DFT results

With PBE, we obtain for RuPdSi4 [No. 166] a lattice constant a of 4.041 Å and a lattice constant c of 19.97 Å.
With r²SCAN, we obtain for a Co_Fe center in a sheet of H2FeO2 (site fraction 1/7) a lattice constant a of 3.188 Å, a height between the outermost atoms of 4.035 Å and a mean distance from the doped site to its 6 nearest neighbours of 2.128 Å.